Within DFT (PBEsol), Mg2SnSiO6 in R3 (remark: doubtful: it includes the strain energy of another functional's geometry) is found to have a mixing enthalpy with respect to R-3 MgSiO3 and R-3 MgSnO3 of 29.52 meV per atom.